First-principles data

At the DFT (r2SCAN) level, tetragonal InNi$_{2}$Pt$_{3}$ in #123 (using the Pt$_{3}$Ni$_{2}$Au cell parameters) (remark: doubtful; without LO-TO splitting) shows a highest optical phonon frequency at Γ of 235 cm^-1. According to PET-OMAD-S (machine-learned potential), tetragonal ZrCu$_{4}$Te$_{4}$ in #121 (using the Cu$_{4}$TiTe$_{4}$ cell parameters) has a lowest Γ-point phonon frequency excluding acoustic modes (imaginary reported as negative) of 53.32 cm^-1. At the rVV10 level, TcNiPdSe6 in P312 (remark: without LO-TO splitting) shows a highest optical phonon frequency at Γ of 219 cm^-1. At the DFT (LDA) level, tetragonal CdBeSe$_{2}$ in #115 (using the BeZnSe$_{2}$ cell parameters) shows a calculated minimum vertical band gap of 1.797 eV. At the hybrid DFT (HSE06) level, monoclinic Fe$_{2}$PbI$_{6}$ in #12 shows a maximum atom-resolved spin moment of 3.677 Bohr magnetons. At the rev-vdW-DF2 level, lonsdaleite (C) in P63/mmc (started as lonsdaleite) (remark: without LO-TO splitting) shows a highest optical phonon frequency at Γ of 1297 cm^-1. Measurements on C (diamond, Fd-3m) find a highest zone-centre phonon of 1332 cm⁻¹ (single crystal, Raman). According to DFT (LDA), orthorhombic SnCsH in #40 has a lowest Γ-point phonon frequency excluding acoustic modes (imaginary reported as negative) of 44.43 cm^-1. According to r2SCAN+D3(BJ), MgCdZnO3 in Cm (remark: doubtful) has a harmonic mean of the directional hole effective masses of 0.727 m₀.